r²SCAN run on amorphous In-Ga-Zn oxide (In:Ga:Zn = 5:1:3), Zn atom (bonded to 5 O; 3.77 Å from the defect) at an O vacancy holding one H (charge +1; as H on metal; the missing O was bonded to 3 In and 1 Zn; nearest metals Zn at 1.6 Å, In at 2.1 Å, In at 2.6 Å, Zn at 3.0 Å and In at 3.0 Å) (remark: such values missed their lab check; a learned potential made the glass) finished: ⁶⁷Zn quadrupole coupling C_Q (eQV_zz/h) = 16.8 MHz, quadrupolar asymmetry = 0.77
PBEsol run on w-GaN:Gd with Gd at 8.33% of cation sites, (0001) film, equibiaxial strain -3%, one SQS realization (Ga44Gd4N48), lowest unconstrained path found for polarization switching in 48 f.u. (remark: not checked against measurements) finished: barrier height for polarization switching = 101.3 meV per formula unit
r²SCAN run on GaAs (space group #216), shear plane (110), shear direction [1-10], remaining stresses zero (remark: on a k-mesh that may miss the band edges) finished: calculated bandgap under a shear strain of 0% = 0.91 eV, calculated bandgap under a shear strain of 1.4% = 0.87 eV, calculated bandgap under a shear strain of 3.5% = 0.80 eV, calculated bandgap under a shear strain of 7% = 0.68 eV, calculated bandgap under a shear strain of 10.5% = 0.56 eV, calculated bandgap under a shear strain of 14% = 0.43 eV
LDA run on Li/V co-substituted wurtzite AlN with cation-site fractions of 4.17% Li and 4.17% V, σ = 0, single SQS configuration, Al44Li2V2N48 (remark: the same calculation in r2SCAN+rVV10 missed its lab check) finished: ion-clamped dielectric constant perpendicular to c = 4.90, optical dielectric constant along the c-axis = 5.23
harmonic transition-state theory on RPBE//rev-vdW-DF2 run on reaction Pt(CH3)3(Cp)* → Pt(cyclo[CCHCHCHCH])(CH3)3* + H* on Si-terminated PtSi(011) (axes b < a < c) finished: log10 of the backward rate constant in site⁻¹ s⁻¹ at 300 °C and unit coverages = -2.9, reactive sticking coefficient at 300 °C (log10) = -14.3
r²SCAN run on non-crystalline In–Ga–Zn oxide with [In]:[Ga]:[Zn] = 5:1:6, In atom (bonded to 4 O; to 5 O without the defect; 2.40 Å from the defect) at an O vacancy (charge 0; the missing O was bonded to 1 In, 1 Ga and 1 Zn; nearest metals Ga at 1.5 Å, Zn at 1.7 Å, In at 2.4 Å, Zn at 3.2 Å and In at 3.7 Å) (remark: such values missed their lab check, which had only other elements; a learned potential made the glass) finished: ¹¹⁵In NQCC (C_Q) = -282 MHz, quadrupolar asymmetry = 0.59
r2SCAN+rVV10 run on bare ruthenium(0001), reaction Ru(EtCp)(dmpd) → C14H19Ru* + H* (by C-H scission; Ru(EtCp)(dmpd) = (2,4-dimethylpentadienyl)(ethylcyclopentadienyl)ruthenium), slab cell with a surface area of 1.01 nm² finished: dTS(C–H) of the bond cleaved in the reaction = 1.41 Å, lower bound on the imaginary frequency of the transition state = 825 1/cm, ZPE(TS) − ZPE(separated reactants) = -0.28 eV
r²SCAN run on Al3Li (space group #221), Li_Al-V_Al pair (remark: this method missed its lab check on diffusion in compounds) finished: barrier height for migration = 0.78 eV, diffusion activation energy Q, E_f + Em, stoichiometric composition at 300 °C = 1.89 eV
r2SCAN+rVV10 run on adsorption of TiCl4 on bare hexagonal La2O3(0001), molecular adsorbate, areal density 0.83 nm⁻² (remark: not checked against measurements) finished: adsorption energy (negative if bound) = -2.82 eV
optB88-vdW//rev-vdW-DF2 run on cyclo[CH(O)CHCH2CHCHCH]* + O* → cyclo[CH(O)CHCHCHCHCH]* + OH* on Ir(111) (remark: the same calculation in rev-vdW-DF2 missed its lab check) finished: energy barrier measured from the isolated adsorbed reactants = 1.59 eV
ωB97M-V//ωB97X-D3(BJ) run on dissociation of gas-phase IrOF4⁺ into IrF4⁺ and O (remark: not checked against measurements; a ground state's spin is unsure) finished: energy of dissociation at 0 K = 3.11 eV
PBE0-D3(BJ) run on gaseous WCl5(NH2) finished: closest W-Cl separation between the central atom and its ligands = 2.280 Å, maximum W-Cl distance between the central atom and its ligands = 2.311 Å, W-N bond distance, center to ligand = 1.937 Å, IAO atomic charge at the W centre = 1.42 e, QTAIM atomic charge q(W) at the central atom = 2.65 e